First-principles data

1T-HfS2 (P-3m1), two-dimensional crystal, 2L | LAK | valence band maximum below the vacuum level: 6.85 eV
tetragonal MgZnO2 (110) (P4/mmm), thickness t = 8.6 Å | PBE+D3 | valence band maximum below the vacuum level: 4.59 eV
monoclinic MgSn2O3 (C2/m), two-dimensional crystal, 2L | PBE+D3 | valence band maximum below the vacuum level: 4.33 eV
orthorhombic TiPtSiGe (100) (Pmn21), thickness t = 3.6 Å | PBEsol | valence band maximum below the vacuum level: 4.12 eV